First-principles data

Task: estimate the DFT-PBEsol result for tetragonal BaScPt$_2$Zn [I$\bar{4}$m2].
Answer: basal-plane resistivity scaling figure of merit (ρ$_{0λ}$) 21.54 10⁻¹⁶ Ω m², out-of-plane (c-axis) ρλ product 15.75 10⁻¹⁶ Ω m², Poisson's ratio (Hill) 0.363, aggregate compressional wave velocity V$_P$ 3.509 km s⁻¹, transverse elastic wave velocity in the polycrystal 1.628 km s⁻¹ and Debye temperature from elastic constants 196.1 K

Q: What does DFT-PBEsol give for NbP [R3m]?
A: The basal-plane resistivity scaling figure of merit (ρ$_{0λ}$) is 10.65 10⁻¹⁶ Ω m² and the out-of-plane (c-axis) ρλ product is 13.89 10⁻¹⁶ Ω m².

Task: estimate the DFT-PBEsol result for trigonal CaY$_2$Te$_3$ [P$\bar{3}$m1].
Answer: basal-plane resistivity scaling figure of merit (ρ$_{0λ}$) 20.44 10⁻¹⁶ Ω m², out-of-plane (c-axis) ρλ product 76.97 10⁻¹⁶ Ω m², Poisson's ratio (Hill) 0.312, aggregate compressional wave velocity V$_P$ 3.924 km s⁻¹, transverse elastic wave velocity in the polycrystal 2.050 km s⁻¹ and Debye temperature from elastic constants 222.4 K

Q: What does DFT-r2SCAN give for rhombohedral Ti$_2$SnN [R3m]?
A: The basal-plane resistivity scaling figure of merit (ρ$_{0λ}$) is 9.613 10⁻¹⁶ Ω m².

Q: What does DFT-r2SCAN give for tetragonal CuO [P4$_2$/mmc] ([001] axis strained uniaxially by -1.2%)?
A: The basal-plane resistivity scaling figure of merit (ρ$_{0λ}$) is 16.02 10⁻¹⁶ Ω m², the out-of-plane (c-axis) ρλ product is 8.067 10⁻¹⁶ Ω m², the strain-induced change in total energy is 1.280 meV/atom and the σ$_{uniaxial}$ (tensile > 0) is -3.165 GPa.

Q: What does GAM give for tetragonal Y$_2$CuSn [P4/mmm] (with the lattice vectors of Y$_2$AgSn) (remark: doubtful: it relaxed to a cell whose proportions differ from the given one's by over 8%)?
A: The basal-plane resistivity scaling figure of merit (ρ$_{0λ}$) is 16.24 10⁻¹⁶ Ω m² and the out-of-plane (c-axis) ρλ product is 19.48 10⁻¹⁶ Ω m².

Q: What does DFT-r2SCAN give for TaVAl2 [P4/mmm]?
A: The basal-plane resistivity scaling figure of merit (ρ$_{0λ}$) is 14.76 10⁻¹⁶ Ω m² and the out-of-plane (c-axis) ρλ product is 9.626 10⁻¹⁶ Ω m².

Q: What does DFT-PBEsol give for MgPt2Si [I4/mmm] (on the lattice of MgPt2Ga)?
A: The basal-plane resistivity scaling figure of merit (ρ$_{0λ}$) is 11.55 10⁻¹⁶ Ω m² and the out-of-plane (c-axis) ρλ product is 6.163 10⁻¹⁶ Ω m².

Q: What does DFT-PBEsol give for tetragonal Sr$_2$LaCu [P4mm] (with the lattice vectors of Ca$_2$LaCu)?
A: The basal-plane resistivity scaling figure of merit (ρ$_{0λ}$) is 13.40 10⁻¹⁶ Ω m² and the out-of-plane (c-axis) ρλ product is 21.10 10⁻¹⁶ Ω m².

Q: What does DFT-r2SCAN give for tetragonal Pt$_3$Zn [P4/mmm]?
A: The basal-plane resistivity scaling figure of merit (ρ$_{0λ}$) is 6.063 10⁻¹⁶ Ω m² and the out-of-plane (c-axis) ρλ product is 12.62 10⁻¹⁶ Ω m².

Q: What does BEEF-vdW give for rhombohedral CaLuSe$_2$ [R$\bar{3}$m]?
A: The basal-plane resistivity scaling figure of merit (ρ$_{0λ}$) is 16.02 10⁻¹⁶ Ω m² and the out-of-plane (c-axis) ρλ product is 26.34 10⁻¹⁶ Ω m².

Q: What does DFT-r2SCAN give for tetragonal Y$_2$AuCu [P4/mmm]?
A: The basal-plane resistivity scaling figure of merit (ρ$_{0λ}$) is 13.38 10⁻¹⁶ Ω m² and the out-of-plane (c-axis) ρλ product is 11.38 10⁻¹⁶ Ω m².

Task: estimate the DFT-PBEsol result for rhombohedral Sr$_2$Ca [R$\bar{3}$m].
Answer: basal-plane resistivity scaling figure of merit (ρ$_{0λ}$) 24.37 10⁻¹⁶ Ω m² and out-of-plane (c-axis) ρλ product 25.22 10⁻¹⁶ Ω m²

Task: estimate the DFT-PBEsol result for hexagonal MoAs [P$\bar{6}$m2] ([0001] axis strained uniaxially by -2%).
Answer: basal-plane resistivity scaling figure of merit (ρ$_{0λ}$) 13.37 10⁻¹⁶ Ω m², out-of-plane (c-axis) ρλ product 9.934 10⁻¹⁶ Ω m², strain-induced change in total energy 6.076 meV/atom and σ$_{uniaxial}$ (tensile > 0) -6.274 GPa

Q: What does DFT-PBEsol give for tetragonal Au$_2$Pd [I4/mmm]?
A: The basal-plane resistivity scaling figure of merit (ρ$_{0λ}$) is 11.66 10⁻¹⁶ Ω m² and the out-of-plane (c-axis) ρλ product is 9.284 10⁻¹⁶ Ω m².

Q: What does DFT-PBEsol give for tetragonal Pd$_2$CuIn [P4/mmm]?
A: The basal-plane resistivity scaling figure of merit (ρ$_{0λ}$) is 21.83 10⁻¹⁶ Ω m² and the out-of-plane (c-axis) ρλ product is 12.33 10⁻¹⁶ Ω m².

Task: estimate the DFT-PBEsol result for tetragonal Ba$_2$Zn [I4/mmm].
Answer: basal-plane resistivity scaling figure of merit (ρ$_{0λ}$) 13.82 10⁻¹⁶ Ω m² and out-of-plane (c-axis) ρλ product 22.97 10⁻¹⁶ Ω m²

Task: estimate the DFT-PBEsol result for hexagonal Ti$_2$RhPdGa$_2$ [P$\bar{6}$m2].
Answer: basal-plane resistivity scaling figure of merit (ρ$_{0λ}$) 17.02 10⁻¹⁶ Ω m², out-of-plane (c-axis) ρλ product 8.562 10⁻¹⁶ Ω m², Poisson's ratio (Hill) 0.355, aggregate compressional wave velocity V$_P$ 5.350 km s⁻¹, transverse elastic wave velocity in the polycrystal 2.533 km s⁻¹ and Debye temperature from elastic constants 348.4 K

Task: estimate the DFT-r2SCAN result for B2 RuAl ([111] axis strained uniaxially by -3%).
Answer: basal-plane resistivity scaling figure of merit (ρ$_{0λ}$) 5.584 10⁻¹⁶ Ω m², out-of-plane (c-axis) ρλ product 5.529 10⁻¹⁶ Ω m², strain-induced change in total energy 14.15 meV/atom and σ$_{uniaxial}$ (tensile > 0) -11.93 GPa

Task: estimate the DFT-r2SCAN result for MgNiIn [I4mm].
Answer: basal-plane resistivity scaling figure of merit (ρ$_{0λ}$) 10.59 10⁻¹⁶ Ω m²

Task: estimate the DFT-PBEsol result for hexagonal LaPt$_4$Zn [P$\bar{6}$m2].
Answer: basal-plane resistivity scaling figure of merit (ρ$_{0λ}$) 16.20 10⁻¹⁶ Ω m², out-of-plane (c-axis) ρλ product 9.654 10⁻¹⁶ Ω m², Poisson's ratio (Hill) 0.351, aggregate compressional wave velocity V$_P$ 4.144 km s⁻¹, transverse elastic wave velocity in the polycrystal 1.987 km s⁻¹ and Debye temperature from elastic constants 253.4 K

Task: estimate the DFT-PBEsol result for tetragonal Au$_3$Sb [I4/mmm].
Answer: basal-plane resistivity scaling figure of merit (ρ$_{0λ}$) 11.20 10⁻¹⁶ Ω m² and out-of-plane (c-axis) ρλ product 11.88 10⁻¹⁶ Ω m²

Q: What does DFT-r2SCAN give for tetragonal HfZrMo$_2$ [P4/mmm]?
A: The basal-plane resistivity scaling figure of merit (ρ$_{0λ}$) is 4.526 10⁻¹⁶ Ω m² and the out-of-plane (c-axis) ρλ product is 4.227 10⁻¹⁶ Ω m².

Task: estimate the DFT-PBEsol result for tetragonal La$_2$CaAl [P4mm].
Answer: basal-plane resistivity scaling figure of merit (ρ$_{0λ}$) 14.91 10⁻¹⁶ Ω m², out-of-plane (c-axis) ρλ product 24.50 10⁻¹⁶ Ω m², Poisson's ratio (Hill) 0.252, aggregate compressional wave velocity V$_P$ 3.352 km s⁻¹, transverse elastic wave velocity in the polycrystal 1.931 km s⁻¹ and Debye temperature from elastic constants 203.7 K

Task: estimate the DFT-PBEsol result for tetragonal NiCuTe [P4/nmm].
Answer: basal-plane resistivity scaling figure of merit (ρ$_{0λ}$) 11.73 10⁻¹⁶ Ω m², out-of-plane (c-axis) ρλ product 13.08 10⁻¹⁶ Ω m², Poisson's ratio (Hill) 0.349, aggregate compressional wave velocity V$_P$ 4.312 km s⁻¹, transverse elastic wave velocity in the polycrystal 2.078 km s⁻¹ and Debye temperature from elastic constants 278.9 K

Task: estimate the DFT-r2SCAN result for tetragonal TaPt$_2$Ag [I4/mmm].
Answer: basal-plane resistivity scaling figure of merit (ρ$_{0λ}$) 29.92 10⁻¹⁶ Ω m² and out-of-plane (c-axis) ρλ product 24.73 10⁻¹⁶ Ω m²

Task: estimate the DFT-r2SCAN result for tetragonal TiTaWAl [P4mm].
Answer: basal-plane resistivity scaling figure of merit (ρ$_{0λ}$) 16.84 10⁻¹⁶ Ω m² and out-of-plane (c-axis) ρλ product 23.11 10⁻¹⁶ Ω m²

Q: What does DFT-r2SCAN give for rhombohedral CaPdZnGe [R3m]?
A: The basal-plane resistivity scaling figure of merit (ρ$_{0λ}$) is 13.49 10⁻¹⁶ Ω m² and the out-of-plane (c-axis) ρλ product is 17.49 10⁻¹⁶ Ω m².

Q: What does DFT-r2SCAN give for tetragonal InAlGe$_2$ [P4/mmm]?
A: The basal-plane resistivity scaling figure of merit (ρ$_{0λ}$) is 6.862 10⁻¹⁶ Ω m² and the out-of-plane (c-axis) ρλ product is 17.36 10⁻¹⁶ Ω m².

Task: estimate the DFT-r2SCAN result for tetragonal PtCuAg$_2$ [P4mm].
Answer: basal-plane resistivity scaling figure of merit (ρ$_{0λ}$) 8.832 10⁻¹⁶ Ω m² and out-of-plane (c-axis) ρλ product 12.53 10⁻¹⁶ Ω m²

Q: What does DFT-PBEsol give for tetragonal SrZn$_2$GeP [I4mm]?
A: The basal-plane resistivity scaling figure of merit (ρ$_{0λ}$) is 18.69 10⁻¹⁶ Ω m², the out-of-plane (c-axis) ρλ product is 88.62 10⁻¹⁶ Ω m², the Poisson's ratio (Hill) is 0.323, the aggregate compressional wave velocity V$_P$ is 4.081 km s⁻¹, the transverse elastic wave velocity in the polycrystal is 2.088 km s⁻¹ and the Debye temperature from elastic constants is 255.9 K.

Q: What does DFT-r2SCAN give for tetragonal Mo$_2$Ru [I4/mmm]?
A: The basal-plane resistivity scaling figure of merit (ρ$_{0λ}$) is 4.516 10⁻¹⁶ Ω m² and the out-of-plane (c-axis) ρλ product is 6.636 10⁻¹⁶ Ω m².